DFT results

polar orthorhombic (Pca21) ZrO2 with In on 12.5% of the cation sites and compensating vacancies on 3.12% of the O sites, stress-free, one quasi-random Zr28In4O62 cell, uniform polarization reversal through the tetragonal structure by PBEsol (remark: not checked against measurements) -> barrier height for polarization switching 30.7 meV per formula unit, ΔE between final and initial polarization states, E_final − E_initial, with dopants kept on their original sites 28.1 meV per formula unit, spontaneous polarisation along c, taken as half the switched charge 41.5 μC/cm2
Lu- and Nb-codoped o-Hf₀.₅Zr₀.₅O₂ (Pca2₁), Lu at 12.5% and Nb at 12.5% of the cation sublattice, stress-free, single Hf₁₂Zr₁₂Lu₄Nb₄O₆₄ special quasirandom structure, collective polarization reversal through the nonpolar tetragonal intermediate by LDA (remark: not checked against measurements) -> barrier height for polarization switching 45.6 meV per formula unit, ΔE between final and initial polarization states, E_final − E_initial, with dopants kept on their original sites -2.6 meV per formula unit, spontaneous polarisation along c, taken as half the switched charge 57.2 μC/cm2
polar orthorhombic (Pca21) HfO2 with Lu on 12.5% of the cation sites and Nb on 12.5% of the cation sites, stress-free, one quasi-random Hf24Lu4Nb4O64 cell, lowest unconstrained path found for polarization reversal in 32 formula units by LDA (remark: not checked against measurements) -> barrier height for polarization switching 49.6 meV per formula unit
La–Y co-doped polar o-phase ZrO₂ (Pca2_1) with La on 3.12% and Y on 3.12% of cation sites, compensated by vacancies on 1.56% of O sites, fully relaxed, one Zr₃₀LaYO₆₃ SQS, uniform shift-across (SA) switching path through Pbcm, O passing through the cation planes by r²SCAN+rVV10 (remark: not checked against measurements) -> barrier height for polarization switching 123.8 meV per formula unit, ΔE between final and initial polarization states, E_final − E_initial, with dopants kept on their original sites -3.1 meV per formula unit, spontaneous polarisation along c, taken as half the switched charge 65.3 μC/cm2
polar orthorhombic (Pca21) Hf0.5Zr0.5O2 with Al on 6.25% of the cation sites, Ge on 3.12% of the cation sites and compensating vacancies on 1.56% of the O sites, stress-free, one quasi-random Zr15Hf14Al2GeO63 cell, lowest unconstrained path found for polarization reversal in 32 formula units by HSE06 on r²SCAN+rVV10 geometries (remark: not checked against measurements) -> barrier height for polarization switching 18.6 meV per formula unit
polar orthorhombic (Pca21) HfO₂ with Al on 6.25% of the cation sites and compensating vacancies on 1.56% of the O sites, (111) film, 0% biaxial strain, one Hf₃₀Al₂O₆₃ SQS, lowest-barrier unconstrained switching path found, 32 f.u. by HSE06 on r²SCAN+rVV10 geometries (remark: not checked against measurements) -> barrier height for polarization switching 37.6 meV per formula unit
Pca2₁ Hf₀.₅Zr₀.₅O₂ with 6.25% Ti on the cation sites, (111) film, -2% biaxial strain, one Hf₁₅Zr₁₅Ti₂O₆₄ SQS, lowest-barrier unconstrained switching path found, 32 f.u. by LDA (remark: not checked against measurements) -> barrier height for polarization switching 25.3 meV per formula unit
wurtzite AlN alloyed with Sc at 8.33% of the cation sites, (0001) layer under equibiaxial strain of -3%, one Al₄₄Sc₄N₄₈ special quasi-random cell, domain-wall-free polarity inversion through the h-BN-like layered structure by LDA (remark: not checked against measurements) -> barrier height for polarization switching 616.5 meV per formula unit, ΔE between final and initial polarization states, E_final − E_initial, with dopants kept on their original sites 0.0 meV per formula unit
polar orthorhombic (Pca21) HfO₂ with Ba on 3.12% of the cation sites and compensating vacancies on 1.56% of the O sites, (001) film with εxx = εyy = +1% in the film plane, one Hf₃₁BaO₆₃ SQS supercell, homogeneous reversal via space group Pbcm, O atoms traversing the cation planes by LDA (remark: not checked against measurements) -> barrier height for polarization switching 156.5 meV per formula unit, ΔE between final and initial polarization states, E_final − E_initial, with dopants kept on their original sites -0.1 meV per formula unit, spontaneous polarisation along c, taken as half the switched charge 65.2 μC/cm2
wurtzite GaN alloyed with La at 8.33% of the cation sites, (0001) film, -2% biaxial strain, one Ga₄₄La₄N₄₈ SQS, lowest-barrier unconstrained switching path found, 48 f.u. by r²SCAN+rVV10 (remark: not checked against measurements) -> barrier height for polarization switching 93.7 meV per formula unit
polar orthorhombic (Pca21) ZrO₂ with Sc on 6.25% of the cation sites and compensating vacancies on 1.56% of the O sites, biaxially strained (0%) (111) film, single Zr₃₀Sc₂O₆₃ SQS, coherent polarization reversal through the tetragonal structure by r²SCAN+rVV10 (remark: not checked against measurements) -> barrier height for polarization switching 30.3 meV per formula unit, ΔE between final and initial polarization states, E_final − E_initial, with dopants kept on their original sites 4.3 meV per formula unit, spontaneous polarisation along c, taken as half the switched charge 49.6 μC/cm2, OOP spontaneous polarization 28.8 μC/cm2
polar orthorhombic (Pca21) ZrO2 with Ge on 6.25% of the cation sites, (001) film at +1% biaxial strain, one quasi-random Zr30Ge2O64 cell, lowest unconstrained path found for polarization reversal in 32 formula units by r²SCAN (remark: not checked against measurements) -> barrier height for polarization switching 2.7 meV per formula unit
polar orthorhombic ZrO₂ (space group Pca2_1) with 12.5% of the cations replaced by Nb and 6.25% of the anions replaced by N, stress-free, one SQS (Zr₂₈Nb₄O₆₀N₄), homogeneous switching, polar layers become spacers and spacers become polar by HSE06 on r²SCAN+rVV10 geometries (remark: not checked against measurements) -> barrier height for polarization switching 56.9 meV per formula unit
polar orthorhombic (Pca21) Hf₀.₅Zr₀.₅O₂ with Y on 6.25% of the cation sites and compensating vacancies on 1.56% of the O sites, biaxially strained (-1%) (111) film, single Hf₁₅Zr₁₅Y₂O₆₃ SQS, coherent polarization reversal through the tetragonal structure by HSE06 on r²SCAN+rVV10 geometries (remark: not checked against measurements; probably an upper bound) -> barrier height for polarization switching 46.5 meV per formula unit
wurtzite GaN alloyed with Y at 41.7% of the cation sites, stress-free, single Ga₂₈Y₂₀N₄₈ special quasirandom structure, lowest-barrier path found without constraints for polarization reversal in 48 formula units by PBEsol (remark: not checked against measurements) -> barrier height for polarization switching 43.1 meV per formula unit
polar orthorhombic (Pca21) HfO2 with Lu on 12.5% of the cation sites and compensating vacancies on 3.12% of the O sites, stress-free, one quasi-random Hf28Lu4O62 cell, uniform polarization reversal with the polar and spacer layers swapping roles by PBEsol (remark: not checked against measurements) -> barrier height for polarization switching 48.4 meV per formula unit, ΔE between final and initial polarization states, E_final − E_initial, with dopants kept on their original sites 36.5 meV per formula unit, spontaneous polarisation along c, taken as half the switched charge 44.4 μC/cm2